First-principles data

Task: estimate the GGA-PBEsol result for N$_{5}$Nb$_{3}$V$_{2}$ [R$\bar{3}$m] (at 2 GPa).
Answer: electronic density of states near the Fermi level (within about 0.2 eV) 0.597 states/eV per atom

Q: What does GGA-PBEsol give for a sheet of VSe2 (+1.6% biaxial strain in its plane) (remark: not the ground state; doubtful)?
A: The electronic density of states near the Fermi level (within about 0.2 eV) is 0.627 states/eV per atom.

Task: estimate the DFT-LDA result for fluorite-type CoSi$_{2}$ [Fm$\bar{3}$m] (biaxial ε$_{∥}$ = -4.5%, (001) plane).
Answer: electronic density of states near the Fermi level (within about 0.2 eV) 0.338 states/eV per atom, Fermi velocity averaged over the Fermi surface 7.145 10⁵ m/s, strain energy E$_{s}$ 39.96 meV/atom and half-trace of the in-plane stress tensor (compression negative) -11.41 GPa

Q: What does PBE+SOC give for AlAs$_{3}$Y$_{2}$ [P$\bar{6}$m2]?
A: The electronic density of states near the Fermi level (within about 0.2 eV) is 0.203 states/eV per atom.

Task: estimate the GGA-PBEsol result for CoFeNi$_{2}$ [Pmm2] (biaxial ε$_{∥}$ = -1%, (001) plane).
Answer: electronic density of states near the Fermi level (within about 0.2 eV) 0.720 states/eV per atom, spin polarization P close to the Fermi level -57.59 %, maximum local spin moment 2.762 Bohr magnetons, strain energy E$_{s}$ 2.405 meV/atom and half-trace of the in-plane stress tensor (compression negative) -3.200 GPa

Task: estimate the GGA-PBEsol result for Co$_{6}$TaTi [P4/mmm] (+3.6% strain applied along the [100] axis).
Answer: electronic density of states near the Fermi level (within about 0.2 eV) 1.082 states/eV per atom

Q: What does GGA-PBEsol give for gamma-HTi [P4$_{2}$/mmc]?
A: The electronic density of states near the Fermi level (within about 0.2 eV) is 0.564 states/eV per atom and the Fermi velocity averaged over the Fermi surface is 2.532 10⁵ m/s.

Q: What does r2SCAN meta-GGA give for Si2CGe [P-4m2] (+2% biaxial strain in the (001) plane)?
A: The electronic density of states near the Fermi level (within about 0.2 eV) is 0.069 states/eV per atom, the strain energy E$_{s}$ is 8.362 meV/atom and the half-trace of the in-plane stress tensor (compression negative) is 4.479 GPa.

Task: estimate the DFT-LDA result for IPSi [P3m1].
Answer: electronic density of states near the Fermi level (within about 0.2 eV) 0.314 states/eV per atom and Fermi velocity averaged over the Fermi surface 3.510 10⁵ m/s

Task: estimate the DFT-LDA result for CNTi$_{2}$ [P$\bar{3}$m1] (+0.75% strain applied along the [0001] axis).
Answer: electronic density of states near the Fermi level (within about 0.2 eV) 0.417 states/eV per atom and Fermi velocity averaged over the Fermi surface 3.778 10⁵ m/s

Q: What does LDA (VWN) give for Al$_{2}$CoNi [P4/mmm]?
A: The electronic density of states near the Fermi level (within about 0.2 eV) is 0.656 states/eV per atom, the Fermi velocity averaged over the Fermi surface is 3.510 10⁵ m/s, the spin polarization P close to the Fermi level is 4.65 % and the maximum local spin moment is 0.181 Bohr magnetons.

Task: estimate the GGA-PBEsol result for CSnZr$_{2}$ MAX phase.
Answer: electronic density of states near the Fermi level (within about 0.2 eV) 0.394 states/eV per atom

Task: estimate the GGA-PBE result for ordered CoNiAs$_{1.5}$P$_{0.5}$ [Pmm2] (at 15 GPa).
Answer: electronic density of states near the Fermi level (within about 0.2 eV) 0.557 states/eV per atom

Task: estimate the GFN1-xTB (tight binding) result for MoNbS$_{4}$ [P2/m].
Answer: electronic density of states near the Fermi level (within about 0.2 eV) 0.751 states/eV per atom

Q: What does GGA-PBE give for AgH$_{2}$LiO$_{2}$ [Pm]?
A: The electronic density of states near the Fermi level (within about 0.2 eV) is 0.024 states/eV per atom.

Task: estimate the DFT-LDA result for β-MoGe2 [I4/mmm].
Answer: electronic density of states near the Fermi level (within about 0.2 eV) 0.252 states/eV per atom and Fermi velocity averaged over the Fermi surface 4.143 10⁵ m/s